Calculated properties

BrI2K3 (Imm2) by PBEsol -> theoretical density 2.214 g/cm3, average nearest-neighbor distance ⟨dNN⟩ 3.247 Å, a 5.418 Å, unit-cell edge length b 16.39 Å, c-axis length 7.620 Å, mean distance between the potassium site and the 4 closest atoms 3.324 Å
TiAl7 (Fm-3m), -1% biaxial strain in the (001) plane by r2SCAN -> theoretical density 3.124 g/cm3, average nearest-neighbor distance ⟨dNN⟩ 2.793 Å, minimum distance from Al to its nearest neighbors 2.793 Å, maximum first-shell bond length around aluminum 2.823 Å, εzz (z normal to the (001) plane) 1.108 %
Pt3ReSi4Y2 (P-4m2) by r2SCAN -> theoretical density 10.31 g/cm3, average nearest-neighbor distance ⟨dNN⟩ 2.576 Å, a 4.170 Å, c-axis length 9.834 Å, mean distance between the rhenium site and the 4 closest atoms 2.436 Å
BaCa5O8Zr (Immm) by HSE06 -> theoretical density 3.941 g/cm3, average nearest-neighbor distance ⟨dNN⟩ 2.280 Å, a 6.769 Å, unit-cell edge length b 7.073 Å, c-axis length 9.803 Å, mean distance between the calcium site and the 6 closest atoms 2.443 Å
LiMoNaO4 (I-4) by HSE06 -> theoretical density 2.771 g/cm3, average nearest-neighbor distance ⟨dNN⟩ 1.878 Å, a 5.240 Å, c-axis length 8.288 Å, mean distance between the molybdenum site and the 4 closest atoms 1.758 Å
AcInOTe2 (P4/nmm) by HSE06 -> theoretical density 7.248 g/cm3, average nearest-neighbor distance ⟨dNN⟩ 2.659 Å, a 4.387 Å, c-axis length 14.59 Å, avg. 1NN shell distance (Te site) 2.779 Å
ordered VZrS2.5Se1.5 (Pm) by rev-vdW-DF2 -> theoretical density 4.573 g/cm3, average nearest-neighbor distance ⟨dNN⟩ 2.456 Å, a 6.061 Å, unit-cell edge length b 3.484 Å, c-axis length 11.72 Å, ∠(a, c) of the conventional cell 90.43 deg
C6H16B2Cl4N2 (P-1) by HSE06+D3 -> theoretical density 1.552 g/cm3, average nearest-neighbor distance ⟨dNN⟩ 1.247 Å, a 6.420 Å, unit-cell edge length b 6.931 Å, c-axis length 7.883 Å, mean distance between the boron site and the 4 closest atoms 1.719 Å
As4CdGa4Se (Cm) by HSE06 -> theoretical density 5.348 g/cm3, average nearest-neighbor distance ⟨dNN⟩ 2.474 Å, a 7.015 Å, unit-cell edge length b 4.049 Å, c-axis length 17.00 Å, ∠(a, c) of the conventional cell 97.92 deg
O8Pb2Zr3 (C2/m) by r2SCAN -> theoretical density 6.512 g/cm3, average nearest-neighbor distance ⟨dNN⟩ 2.133 Å, a 12.30 Å, unit-cell edge length b 6.492 Å, c-axis length 5.557 Å, ∠(a, c) of the conventional cell 110.3 deg
Al5CoIrTa (P2), P2 atomic arrangement by r2SCAN -> theoretical density 8.172 g/cm3, average nearest-neighbor distance ⟨dNN⟩ 2.580 Å, a 5.332 Å, unit-cell edge length b 8.208 Å, c-axis length 8.268 Å, ∠(a, c) of the conventional cell 107.2 deg
BiNb2S6 (C2/m) by r2SCAN -> theoretical density 4.592 g/cm3, average nearest-neighbor distance ⟨dNN⟩ 2.453 Å, a 11.61 Å, unit-cell edge length b 4.826 Å, c-axis length 8.427 Å, ∠(a, c) of the conventional cell 115.9 deg
BeMg2SSe2 (Imm2) by PBEsol -> theoretical density 3.170 g/cm3, average nearest-neighbor distance ⟨dNN⟩ 2.365 Å, a 3.851 Å, unit-cell edge length b 3.905 Å, c-axis length 17.25 Å, mean distance between the magnesium site and the 4 closest atoms 2.509 Å
TaCr2Ga (P4/mmm) by r2SCAN -> theoretical density 10.23 g/cm3, average nearest-neighbor distance ⟨dNN⟩ 2.656 Å, a 4.243 Å, c-axis length 3.197 Å, mean distance between the chromium site and the 14 closest atoms 2.832 Å
TiMoPbC (P63mc) by r2SCAN -> theoretical density 9.686 g/cm3, average nearest-neighbor distance ⟨dNN⟩ 2.351 Å, a 3.259 Å, c-axis length 13.54 Å, mean distance between the lead site and the 12 closest atoms 3.143 Å
ordered PbHgS0.5Se1.5 (P3m1) by HSE06 -> theoretical density 6.749 g/cm3, average nearest-neighbor distance ⟨dNN⟩ 2.721 Å, a 4.303 Å, c-axis length 16.64 Å, mean distance between the mercury site and the 4 closest atoms 2.653 Å
Mo2Cu3Ni3 (P-6m2) by r2SCAN -> theoretical density 9.552 g/cm3, average nearest-neighbor distance ⟨dNN⟩ 2.541 Å, a 5.176 Å, c-axis length 4.185 Å, mean distance between the copper site and the 12 closest atoms 2.582 Å
As2CrTi (Pmc2_1) by PBEsol -> theoretical density 6.478 g/cm3, average nearest-neighbor distance ⟨dNN⟩ 2.473 Å, a 3.531 Å, unit-cell edge length b 6.211 Å, c-axis length 5.837 Å, mean distance between the chromium site and the 6 closest atoms 2.496 Å
O8Sr6Ta (Fm-3m), under biaxial strain of -3% in the (001) plane by r2SCAN -> theoretical density 5.452 g/cm3, average nearest-neighbor distance ⟨dNN⟩ 2.266 Å, minimum distance from O to its nearest neighbors 2.013 Å, maximum first-shell bond length around oxygen 2.598 Å, εzz (z normal to the (001) plane) 1.896 %
PtSiZn2 (P6_3/mmc) by r2SCAN -> theoretical density 9.752 g/cm3, average nearest-neighbor distance ⟨dNN⟩ 2.518 Å, a 4.166 Å, c-axis length 8.020 Å, mean distance between the silicon site and the 3 closest atoms 2.405 Å
Ca3NiN3 (Cmcm) by PBEsol -> theoretical density 3.576 g/cm3, average nearest-neighbor distance ⟨dNN⟩ 2.029 Å, a 8.424 Å, unit-cell edge length b 9.842 Å, c-axis length 4.950 Å, mean distance between the nickel site and the 3 closest atoms 1.809 Å
ordered Sn0.5Ge2.5C (Pmm2) by r2SCAN -> theoretical density 5.779 g/cm3, average nearest-neighbor distance ⟨dNN⟩ 2.044 Å, a 3.700 Å, unit-cell edge length b 7.419 Å, c-axis length 5.296 Å, mean distance between the carbon site and the 4 closest atoms 2.095 Å
ordered P4Se0.5S2.5 (C2/m) by r2SCAN+D3(BJ) -> theoretical density 3.044 g/cm3, average nearest-neighbor distance ⟨dNN⟩ 2.299 Å, a 26.52 Å, unit-cell edge length b 3.374 Å, c-axis length 5.949 Å, ∠(a, c) of the conventional cell 93.08 deg
Co3Pd2 (P-3m1) by PBEsol -> theoretical density 10.59 g/cm3, average nearest-neighbor distance ⟨dNN⟩ 2.483 Å, a 2.599 Å, c-axis length 20.89 Å, mean distance between the palladium site and the 12 closest atoms 2.678 Å
AlLaO6Ru2 (R3) by r2SCAN -> theoretical density 6.927 g/cm3, average nearest-neighbor distance ⟨dNN⟩ 1.970 Å, a 5.353 Å, c-axis length 13.45 Å, mean distance between the aluminum site and the 6 closest atoms 1.912 Å
GeLaPZn2 (Cmcm) by r2SCAN -> theoretical density 6.035 g/cm3, average nearest-neighbor distance ⟨dNN⟩ 2.528 Å, a 4.117 Å, unit-cell edge length b 12.80 Å, c-axis length 7.794 Å, mean distance between the phosphorus site and the 2 closest atoms 2.365 Å
MgS3Zn2 (C222) by PBEsol -> theoretical density 3.426 g/cm3, average nearest-neighbor distance ⟨dNN⟩ 2.346 Å, a 5.449 Å, unit-cell edge length b 16.36 Å, c-axis length 5.465 Å
Hg3S4Sn (P-43m) by HSE06 -> theoretical density 6.334 g/cm3, average nearest-neighbor distance ⟨dNN⟩ 2.605 Å, a 6.060 Å, mean distance between the tin site and the 4 closest atoms 2.755 Å
C22Br14 (C2/m) by r2SCAN+D3(BJ) -> theoretical density 3.175 g/cm3, average nearest-neighbor distance ⟨dNN⟩ 1.562 Å, a 14.14 Å, unit-cell edge length b 9.312 Å, c-axis length 11.21 Å, ∠(a, c) of the conventional cell 101.3 deg
FeGe2ScTa (C2/m) by r2SCAN -> theoretical density 9.057 g/cm3, average nearest-neighbor distance ⟨dNN⟩ 2.449 Å, a 9.604 Å, unit-cell edge length b 3.987 Å, c-axis length 9.292 Å, ∠(a, c) of the conventional cell 118.3 deg
NbSn2 (P6_422) by r2SCAN -> theoretical density 8.829 g/cm3, average nearest-neighbor distance ⟨dNN⟩ 2.926 Å, a 5.376 Å, c-axis length 7.447 Å, shortest interatomic distance involving Sn 2.926 Å; vs experiment: NbSn2 (Fddd): density 8.08 g/cm³
Ca5PdCd4 (P4/mmm) by r2SCAN -> theoretical density 4.760 g/cm3, average nearest-neighbor distance ⟨dNN⟩ 3.231 Å, a 3.724 Å, c-axis length 19.03 Å, avg. 1NN shell distance (Cd site) 3.410 Å